hybrid DFT (HSE06) gives Gd₂Y₂O₄TeF₂ (I4/mmm) a volume of 16 Å^3/atom.

r2SCANh gives LuAu₂ScS₄ (Pmc2₁) a theoretical VBM–CBM gap of 2.6 eV.

r2SCAN+U+rVV10 predicts that delafossite CuFeO₂ has a modulus of rigidity of 49 GPa and an E of 134 GPa.

Boltzmann equation in r2SCAN+U predicts that Mg2VO3 (Fddd) has a mean relative phonon linewidth at 300 K (BTE, r2SCAN+U) of 0.64 %.

DFT (r2SCAN) predicts that the (210) face of Y₂CrO₅ (Pnma) has an IP of 4.6 eV.

In experiments on FeSn (P6/mmm), the ordered moment is 1.55 μB (for Fe, 4.2 K). DFT (r2SCAN) gives CoSn-type FeSn a largest atomic magnetic moment of 2.60 Bohr magnetons, a magnetisation μ0M of 0.76 T, a magnitude of the spin polarisation P at the Fermi energy of 7 % and an energy advantage of parallel spin alignment over the best alternative arrangement of 12 meV per magnetic atom.

DFT (r2SCAN) predicts that the (120) face of MgZnO₂ (Pna2₁) has an IP of 5.7 eV.

DFT (r2SCAN) predicts that Ti3Ru2O11 (C2/c) has a magnetization M of 0.0 μB/atom.

DFT (PBEsol) gives ScHfN₂ (P4/mmm) an electrical resistivity at 300 K of 9 μΩ·cm.

DFT (r2SCAN) gives WRe8Ir (Amm2) a volume of 15 Å^3/atom.

DFT (r2SCAN) gives Rb4Pt3S5 (R3c) a mass density of 5.35 g/cc, a ΔE vs. competing phases of 44 meV atom⁻¹ and a crystal binding energy relative to isolated atoms of 3.86 eV/atom.

hybrid DFT (HSE06) predicts that CdZn₂TeBr₄ (I4̄m2) has a theoretical Eg^dir of 2.73 eV.

DFT (r2SCAN) gives Cs₂MnWN₄ (Cm) an incompressibility of 91 GPa.

hybrid DFT (HSE06) predicts that GaAlAsP (R3m) has a magnetization M of 0.0 μB/atom.

r2SCAN+rVV10 gives GeSiH₃ (C2/m) a volume of 15 Å^3/atom.

G0W0 from r2SCAN gives Li₃Zn₅Al₃ (P3m1) (start: r²SCAN) a hot-electron lifetime at 2 eV (G0W0) of 11.1 fs, an inelastic mean free path of electrons at 2 eV from one-shot GW of 9.7 nm, a G0W0 hole lifetime at 2 eV of 6.2 fs, an inelastic mean free path (IMFP) of 2 eV holes from G₀W₀ of 5.0 nm and an inelastic mean free path of electrons at 5 eV from one-shot GW of 2.3 nm.

r2SCAN+rVV10 predicts that the (100) face of Cs₃AsTe₃ (P2₁/m) has a surface energy γ of 0.2 J/m².

r2SCAN+rVV10 predicts that MgPdO₃ (C2/m) has a magnetization M of 0.0 μB/atom.

r2SCAN+rVV10 gives In7Ir9S24 (C2/m) (temperature: 300) a κL,c(300 K) from DFT (r2SCAN) + phonon BTE of 9.73 W m-1 K-1.

DFT (r2SCAN) predicts that AlIr₂O₆ (Pbcn) has a mass density of 9.38 g/cc, a ΔE vs. competing phases of 118 meV atom⁻¹, a crystal binding energy relative to isolated atoms of 5.34 eV/atom and a density of states at the Fermi energy of 0.38 per eV per atom.

DFT (r2SCAN) gives Zr₂(BO₄)(PO₄) (I4̄m2) a ΔHf of -3.1 eV/atom.

r2SCAN+rVV10 predicts that K₂HfTe₂Cl (P6₃/mmc) has a theoretical VBM–CBM gap of 0.0 eV.

r2SCAN+rVV10 predicts that NaCd₂AlTe₄ (Pmn2₁) has a theoretical Eg^dir of 1.81 eV.

r2SCAN, from the optical spectrum predicts that Cu2In3Sn (Fmm2) has a ħω_p (Drude) of 7.57 eV.

DFT (r2SCAN) gives the (001) face of BiSc₄Si₂O₄ (I4/mmm) a work function of 5.4 eV.

hybrid DFT (HSE06) gives Re₂CoGaGe₄ (P4̄n2) a theoretical VBM–CBM gap of 0.1 eV.

AMSET without the carriers' screening of phonons (r2SCAN's bands fitted to HSE06's, with spin-orbit coupling) gives TlLaSe2 (Fd-3m) (temperature: 600, bands: hse06, carriers: holes, doping: 19) a p-type Seebeck coefficient S (10¹⁹ cm⁻³, 600 K, AMSET) of 383 μV/K, a p-type PF_max (AMSET, 600 K) of 7.8 μW/(cm K²), a doping-optimised p-type AMSET power factor along the most favourable axis at 600 K of 7.8 μW/(cm K²), a ratio of the maximum p-type power factor along the best axis to the worst-axis power factor at the same carrier concentration (AMSET, 600 K) of 1.0 and a peak p-type ZT at 600 K with an assumed lattice thermal conductivity of 0.35.

HSE06, on the structure from r2SCAN+U, of the electrons alone, at long wavelengths gives AlVO₄ (C2/m) a HSE06 refractive index of 2.086 and a Δn (HSE06) of 0.235.

phonons at Γ and the response to a field (r2SCAN+rVV10) predicts that CaPo (P6₃/mmc) (temperature: 900, bands: hse06, carriers: electrons, doping: 19) has an εs (AMSET input) of 12.1 and an effective polar optical phonon energy ħω_po of 24 meV.

r2SCAN+U gives UWO₆ (P1) a high-frequency dielectric constant of 5.94, a min. optical phonon freq. of 35 cm^-1, a highest zone-centre phonon wavenumber with the longitudinal-optical (LO) correction of 994 cm^-1, a largest principal component of the Born dynamical charge on tungsten of 11.34 e and a refractive index for light polarised along the slowest principal axis of 2.50.

DFT (r2SCAN) predicts that TlAl₃Te₅ (R32) has an incompressibility of 20 GPa.

Boltzmann equation in PET-MAD, on a structure that the potential relaxed and DFT didn't predicts that YTa₃O₆ (P6̄2m) (temperature: 300) has a κC/(κP + κC) at 300 K (phonon BTE, ML potential) of 0.75 %, a 4ph share of the total scattering rate of heat-carrying phonons at 300 K (phonon BTE with an ML potential) of 4.1 %, a phonon mean-free-path at a normalised accumulated thermal conductivity of 0.5 at 300 K (Peierls–Boltzmann equation, ML interatomic potential) of 96.9 nm, a κL along a at 300 K (MLIP, BTE) of 45.80 W m-1 K-1, a bb component of the lattice thermal conductivity tensor at 300 K (BTE with MLIP force constants) of 45.80 W m-1 K-1 and a κL,c(300 K) from MLIP + phonon BTE of 14.35 W m-1 K-1.